formula	system	method	remark	result
bcc molybdenum (001) junction containing 45.3 oxygen atoms per square nanometre at the interface	stack given from the bottom upwards, close-packed rows aligned	RPBE	the same calculation in r2SCAN missed its lab check; an idealized interface; a lower structure may exist	work of separation at the weakest cut 0.78 J m-2
face-centred cubic Cu(111) / O / face-centred cubic Cu(111) stack with O at 15.1 × 10¹⁴ cm⁻²	written bottom/top, close-packed rows ∥, the two leads aligned with each other	DFT (PBEsol)	the same calculation in r2SCAN missed its lab check; an idealized interface; the parted faces rebuild	work of separation at the weakest cut 0.86 J m-2
Σ25 (710)[001] symmetric tilt grain boundary in β-Sn	-	r2SCAN meta-GGA	not checked against measurements; r2SCAN puts another bulk phase lower; may depend on the cell's size; the boundary is a wide layer	separation energy 0.66 J m-2
Σ67 (337)[1-10] symmetric tilt grain boundary in rock-salt MgO	-	HSE06 hybrid DFT	not checked against measurements	separation energy 2.04 J m-2